optB88-vdW//rev-vdW-DF2 run on scission of surface-bound Ru(CO)5 into surface-bound Ru(CO)4 and CO on Ru(0001) predosed with H to 7.5 atoms/nm², in-plane cell area 1.59 nm² (remark: the same calculation in rev-vdW-DF2 missed its lab check on clean surfaces' barriers; a ligand is bound by another atom than usual; it may split as it lands) finished: activation barrier relative to the adsorbed reactant = 0.17 eV
RPBE//rev-vdW-DF2 run on H2O2* → OOH* + H* on Rh(111) precovered with 6.0 Cl/nm², in-plane cell area 1.01 nm² (remark: an adsorbed state may be short-lived) finished: activation barrier relative to the adsorbed reactant = 0.85 eV, activation barrier for the back reaction starting from separately adsorbed products = 0.34 eV
RPBE//rev-vdW-DF2 run on the reaction OCCH2CO* → CH2CO* + CO* on Ir(100) finished: activation barrier relative to the adsorbed reactant = 0.38 eV
r²SCAN+rVV10//rev-vdW-DF2 run on the reaction CH3Br* → CH3* + Br* on Si-terminated HfSi(210) (axes b < c < a) (remark: the same calculation in rev-vdW-DF2 missed its lab check) finished: activation barrier relative to the adsorbed reactant = 0.73 eV, apparent activation energy relative to the gas-phase reactant = -0.20 eV
rev-vdW-DF2 run on SiH3Cl* ⟶ SiH2Cl* + H* on a 3.4 nm⁻² EtCp-precovered, Si-terminated CoSi2(111) surface, in-plane cell area 1.49 nm² (remark: this method missed its lab check on clean surfaces' barriers; the layer has a lower arrangement that the search missed; DFT didn't follow the whole path) finished: activation barrier relative to the adsorbed reactant = 1.30 eV, apparent activation energy relative to the gas-phase reactant = 0.96 eV
rev-vdW-DF2 run on reaction AlH3(N(CH3)3)* → AlH3* + N(CH3)3* on Al-terminated RuAl(100) precovered with 13.0 F per nm², in-plane cell area 1.07 nm² (remark: this method missed its lab check on clean surfaces' barriers; the layer rearranges into a higher form than its reference, and a lower one may exist; an adsorbed state may be short-lived; the surface itself rearranges; only an estimate, as no saddle converged) finished: activation barrier relative to the adsorbed reactant = 1.48 eV
rev-vdW-DF2 run on CuCl dissociation (CuCl* → Cu* + Cl*) on Al-terminated θ-CuAl2(001) carrying 6.2 preadsorbed C2H5 per square nanometre, in-plane cell area 1.46 nm² (remark: this method missed its lab check on clean surfaces' barriers; the surface itself rearranges; the layer has a lower arrangement that the search missed) finished: activation barrier relative to the adsorbed reactant = 0.58 eV
optB88-vdW//rev-vdW-DF2 run on Mo((CH3)3CN)2(N(CH3)2)2* → Mo((CH3)3CN)2(N(CH3)2)* + N(CH3)2* on Mo(321) at an Si precoverage of 5.4 nm⁻², in-plane cell area 1.67 nm² (remark: the same calculation in rev-vdW-DF2 missed its lab check on clean surfaces' barriers) finished: activation barrier relative to the adsorbed reactant = 0.08 eV, apparent activation energy relative to the gas-phase reactant = -2.85 eV, transition-state energy relative to that on the clean surface, both referenced to the gas phase = 1.53 eV
r²SCAN+rVV10//rev-vdW-DF2 run on the reaction AlH(N(CH3)3)* → AlH* + N(CH3)3* on Al-terminated D023-ZrAl3(110) (remark: the same calculation in rev-vdW-DF2 missed its lab check) finished: activation barrier relative to the adsorbed reactant = 0.79 eV
r²SCAN+rVV10//rev-vdW-DF2 run on reaction Mo(cyclo[CCHCHCHCH])* → Mo* + cyclo[CCHCHCHCH]* on Mo/N-terminated β-Mo2N(001) (remark: the same calculation in rev-vdW-DF2 missed its lab check; DFT didn't follow the whole path) finished: activation barrier relative to the adsorbed reactant = 1.66 eV
rev-vdW-DF2 run on SiH3N(CH3)2* → N(CH3)2* + SiH3* on acac-precovered (2.6 nm⁻²) Co/Si-terminated CoSi(100), 1.56 nm² cell, acac: acetylacetonate (remark: this method missed its lab check on clean surfaces' barriers; it may split as it lands; only an estimate, as no saddle converged) finished: activation barrier relative to the adsorbed reactant = 1.49 eV
r²SCAN+rVV10//rev-vdW-DF2 run on Nb(CH3)* → Nb* + CH3* on the Si-terminated NbSi2(10-12) surface with 9.8 Si nm⁻² preadsorbed, in-plane cell area 1.53 nm² (remark: the same calculation in rev-vdW-DF2 missed its lab check on clean surfaces' barriers; the surface itself rearranges) finished: activation barrier relative to the adsorbed reactant = 0.58 eV, activation barrier for the back reaction starting from separately adsorbed products = 1.51 eV
rev-vdW-DF2 run on reaction Ni(EtCp)2* → Ni(cyclo[C(CHCH3)CHCHCHCH])(EtCp)* + H* on Ni/Si-terminated NiSi(111) precovered with 2.6 N(CH3)2 per nm², in-plane cell area 1.54 nm² (remark: this method missed its lab check on clean surfaces' barriers) finished: activation barrier relative to the adsorbed reactant = 1.09 eV, transition-state energy relative to that on the clean surface, both referenced to the gas phase = 0.68 eV
r²SCAN+rVV10//rev-vdW-DF2 run on the reaction Si2Cl6* → SiCl2SiCl3* + Cl* on Ni-terminated δ-Ni2Si(100) (axes b < a < c) precovered with 1.9 CH2CHCH2 per nm², 1.05 nm² cell (remark: the same calculation in rev-vdW-DF2 missed its lab check on clean surfaces' barriers; the saddle is mainly another motion than the bond's breaking) finished: activation barrier relative to the adsorbed reactant = 0.27 eV
RPBE//rev-vdW-DF2 run on step HI* → H* + I* on the Al-terminated Al3Ta(110) surface with an I precoverage of 6.5 nm⁻², in-plane cell area 1.4 nm² (remark: the layer has a lower arrangement that the search missed) finished: activation barrier relative to the adsorbed reactant = 1.27 eV, apparent activation energy relative to the gas-phase reactant = 1.32 eV
RPBE//rev-vdW-DF2 run on the reaction Hf(CH3)(NH3)Cp2* → Hf(CH3)(NH2)Cp2* + H* on Hf/N-terminated HfN(100) finished: activation barrier relative to the adsorbed reactant = 0.11 eV
r²SCAN+rVV10//rev-vdW-DF2 run on reaction AlH2(Me-amd)* → AlH2* + Me-amd* on Al/Cu-terminated η2-CuAl(001) (axes b < c < a), Me-amd: N,N'-dimethylacetamidinate (remark: the same calculation in rev-vdW-DF2 missed its lab check) finished: activation barrier relative to the adsorbed reactant = 0.40 eV, apparent activation energy relative to the gas-phase reactant = -2.15 eV
optB88-vdW//rev-vdW-DF2 run on decomposition of adsorbed CNH2 to adsorbed NH2 and adsorbed atomic carbon on Al-terminated NiAl(100) (remark: the same calculation in rev-vdW-DF2 missed its lab check) finished: activation barrier relative to the adsorbed reactant = 0.41 eV
RPBE//rev-vdW-DF2 run on the reaction Si(CH3)2(OC(CH3)(CHC(CH3)(O)))* → Si(CH3)(OC(CH3)(CHC(CH3)(O)))* + CH3* on Pt(111) finished: activation barrier relative to the adsorbed reactant = 0.57 eV
rev-vdW-DF2 run on reaction Ti(CH2)(CH3)Cp2* → Ti(CH3)Cp2* + CH2* on Si-terminated C49-TiSi2(021) (axes a < c < b) (remark: this method missed its lab check) finished: activation barrier relative to the adsorbed reactant = 0.79 eV
rev-vdW-DF2 run on reaction Si(CH3)2(OCH(CH2N(CH3)2)(CH3))* → dmap* + Si(CH3)2* on Ni(111), dmap: 1-dimethylamino-2-propoxide (remark: this method missed its lab check) finished: activation barrier relative to the adsorbed reactant = 0.78 eV
r²SCAN+rVV10//rev-vdW-DF2 run on the reaction Si3H8* → SiH3SiHSiH3* + H* on Si-terminated IrSi(011) (axes b < a < c) precovered with 4.4 PF3 per nm², 1.57 nm² cell (remark: the same calculation in rev-vdW-DF2 missed its lab check on clean surfaces' barriers) finished: activation barrier relative to the adsorbed reactant = 0.92 eV, apparent activation energy relative to the gas-phase reactant = 0.50 eV
optB88-vdW//rev-vdW-DF2 run on SiH4* dissociation into SiH3* and H* on Si-terminated Mo3Si(110) with 17.7 preadsorbed F atoms per nm², in-plane cell area 1.35 nm² (remark: the same calculation in rev-vdW-DF2 missed its lab check on clean surfaces' barriers; the surface itself rearranges; it may split as it lands; the barrier may be too high, as the path starts above the reactants' lowest state; the layer rearranges into a higher form than its reference, and a lower one may exist) finished: activation barrier relative to the adsorbed reactant = 2.27 eV
rev-vdW-DF2 run on reaction Ni(CH2CHCH2)(Cp)* → Ni(cyclo[CCHCHCHCH])(CH2CHCH2)* + H* on Si-terminated NiSi2(111) precovered with 5.2 CH2CHCH2 per nm², in-plane cell area 1.15 nm² (remark: this method missed its lab check on clean surfaces' barriers; the surface itself rearranges; the layer rearranges into a lower form than its reference; the layer has a lower arrangement that the search missed; the saddle has no imaginary mode on a rigid slab; counts from the reactant's rearranged layer; the search may have missed a lower arrangement of the layer; a lower path may have been missed) finished: activation barrier relative to the adsorbed reactant = 2.65 eV